DFT results

Fe2Ni6Ge (C2/m) by r2SCAN => worst-axis resistivity scaling figure of merit ρ_0 × λ 16.4 ×10⁻¹⁶ Ω m², degree of spin polarization of the current 85 %
Na2TlHgCl6 (R3) by r²SCAN+rVV10 => heat of formation -1.35 eV/atom
Na2TlAg3Br6 (sodium thallium silver bromide) (No. 12) by r²SCAN+rVV10 => heat of formation -0.94 eV/atom
Zr2AgC (zirconium silver carbide) (No. 63) by r2SCAN => shear modulus G 59.3 GPa, Young's modulus 155 GPa, negative ratio of transverse to axial strain 0.31, crystallographic density D_x 7.44 g cm⁻³, K 134 GPa, elastic anisotropy index Aᵁ 0.74
intermetallic Ba2AuGa (No. 11) by r2SCAN => minimum Au–Ga interatomic distance 2.64 Å, minimum Ba–Au interatomic distance 3.33 Å, minimum Ba–Ga interatomic distance 3.35 Å
intermetallic RhIrCuSn (No. 216) by r2SCAN => minimum Ir–Cu interatomic distance 2.67 Å, minimum Rh–Cu interatomic distance 2.67 Å, minimum Rh–Sn interatomic distance 2.67 Å
Br2ILi6N (No. 12) by r2SCAN => electron band mass 0.39 mₑ
intermetallic FePd14Pt (No. 38) by HSE06 => calculated band gap 0.00 eV
C8H20N2O10 (No. 14) by r²SCAN+rVV10 => electron density-of-states effective mass 23 mₑ, N_C (300 K) 2.7e+21 cm^-3, energy offset of the second conduction band from the first 0.00 eV, hole mass 19 mₑ, effective hole mass for density of states calculations 15 mₑ, effective valence band density of states (300 K) 1.5e+21 cm^-3
Ba2NiAu6Ge (barium nickel gold germanide) (No. 166) by HSE06 => calculated band gap 0.00 eV
CsCuNpTe3 (cesium copper neptunium telluride) (No. 63) by r²SCAN+rVV10 => number of electrons in occupied 5p states per Cs atom 6.0, occupied Cs 5p band center relative to the valence band maximum -8.43 eV, number of electrons in occupied 3d states per Cu atom 9.8, occupied Cu 3d band center relative to the valence band maximum -1.93 eV, number of electrons in occupied 6d states per Np atom 2.4, number of electrons in occupied 5f states per Np atom 4.0
intermetallic Ba8Sr2Ga (No. 12) by r2SCAN => heat of formation -0.06 eV/atom
NaBC6H3F5 (No. 4) by r²SCAN + spin-orbit coupling => spin splitting of the valence band 0.00 meV, CB spin splitting 0.00 meV
Sr2NiAuN (strontium nickel gold nitride) (No. 123) by r2SCAN => width of the energy range where the principal components of Re ε differ in sign 0.00 eV, ⟨ε_2^inter⟩ (800–2500 nm) 15
bismuth oxide fluoride (No. 62) by r2SCAN => shear modulus G 31.6 GPa, Young's modulus 79.0 GPa, negative ratio of transverse to axial strain 0.25, crystallographic density D_x 9.03 g cm⁻³, K 51.3 GPa, elastic anisotropy index Aᵁ 0.53 [lab value: BiOF (E0_1 type, P4/nmm): density = 9.1 g/cm³]
NaSrPS4 (P21/m) by r²SCAN+rVV10 shifted to the HSE06 gap => RI (long-wavelength limit) 2.08, ε_∞ 4.31, index of refraction at 589 nm 2.14, long-wavelength birefringence 0.040, birefringence Δn at 589 nm 0.046, Abbe number V_d 22